DFT results

At the WC level, MgCd3Se2Te2 in P3m1 shows a ΔEf of -0.57 eV per atom.